Simulation summary

Compound, Case, Functional, Remark, Result
gaseous SnCl3(OiPr), name: trichloro(isopropoxo)tin, r2SCAN-D4//ωB97X-D3(BJ), not checked against measurements, vertical ionization energy 10.05 eV; vertical electron affinity 0.92 eV; adiabatic electron affinity 2.35 eV; anion vertical detachment energy 3.48 eV
gaseous GaMe(OH)2, name: dihydroxo(methyl)gallium, PBE0-D3(BJ)//ωB97X-D3(BJ), not checked against measurements, vertical ionization energy 10.65 eV; adiabatic ionization energy 9.91 eV; adiabatic electron affinity 0.19 eV; anion vertical detachment energy 1.20 eV
gaseous HfEt(NMe2), name: (dimethylamido)(ethyl)hafnium, r2SCAN-D4//ωB97X-D3(BJ), not checked against measurements; the spin-orbit correction may lower a closed shell slightly too much, vertical ionization energy 6.06 eV; adiabatic ionization energy (the cation is rearranged) 5.59 eV
gaseous Cu(CO), name: carbonylcopper, CCSD(T)//ωB97X-D3(BJ), not checked against measurements, vertical ionization energy 6.71 eV; adiabatic ionization energy 6.46 eV